Simulation summary

According to r2SCAN, for the best-conducting or the mean polarisation, Na4NbO4 (P2/c) has a lowest plasmon energy for the electric field along the most conductive direction or averaged over directions of 1.81 eV.